First-principles data

| Compound | Symmetry | Theory | Remark | Lowest zone-center optical phonon frequency (negative if imaginary) [1/cm] |
|---|---|---|---|---|
| Na2MoF5 | P4/mmm | LDA | not the ground state | -139.3 |